DFT results

Formula; Space group; Case; Method; Remark; Isotropic hyperfine constant a of yttrium-89 [MHz]; ⁸⁹Y uniaxial hyperfine constant (A∥ − a_iso)/2 [MHz]
cubic Y2O3; Ia-3, no. 206; yttrium vacancy adjacent to nitrogen substituting for oxygen, charge +1, spin 1/2, on the Y site with 6 O at a mean 2.28 Å, about C1 symmetry, nucleus: Y with 6 O at 2.22 to 2.43 Å, 3.62 Å from the atom with the most spin; r2SCAN on HSE06 geometries; the isotropic part lacks core polarization; 1.59; -0.08